Calculated properties

compound	symmetry	case	theory	remark	result
NaMo2O4F5	Ama2	(100) surface	HSE06, as a correction to r²SCAN+rVV10	-	ionisation potential at the HSE06 level 10.06 eV; electron affinity χ of the lowest-energy surface calculated with HSE06 5.57 eV
lanthanum oxide (La4O)	No. 156	-	r2SCAN	-	net spin moment 0.0 Bohr magnetons per atom
TlLuCl6	R-3	-	r2SCAN	-	calculated minimum direct band gap 2.44 eV
scandium titanium nitride (ScTi8N11)	No. 12	-	r2SCAN	-	crystallographic density Dx 4.59 g cm⁻³; decomposition energy ΔEd (compound minus competing phases) 46 meV/atom; cohesion energy 6.47 eV atom⁻¹; total DOS at the Fermi energy 0.23 per eV per atom
AsI3Sr3	No. 214	-	r2SCAN	-	compression modulus 19 GPa
Li2Mo3S4	P1	-	r²SCANh	-	formation enthalpy -1.1 eV atom⁻¹
cesium zirconium oxide (Cs2ZrO3)	No. 63	ion: Cu, by: interstitial, directions: 1	HSE06 (on a learned potential's structures, which DFT didn't relax again where its forces were small, with any size correction from that potential's own relaxations, and in HSE06's lattice)	here with no correction for the supercell's size	HSE06-calculated migration energy Em of Cu_i along the easiest route 1.02 eV
barium ruthenium oxide (Ba6RuO8)	No. 139	-	r2SCAN	-	formation enthalpy -2.5 eV atom⁻¹
lanthanum gold germanide (La2Au5Ge3)	No. 72	(101) slab	r2SCAN	-	E_surf 0.9 J/m2
iridium oxide (Ir9O)	No. 59	-	r2SCAN	-	V/N 14 Å3/atom
Ag8As7GdO32SiSr7	No. 8	-	r2SCAN	the magnetic order is undecided	net spin moment 0.1 Bohr magnetons per atom
(001)-oriented Au11C16PtTa3Ti17 surface	No. 8	-	BEEF-vdW, on RPBE's structures	-	adsorption energy ΔE_ads of OH calculated with the BEEF-vdW functional 0.64 eV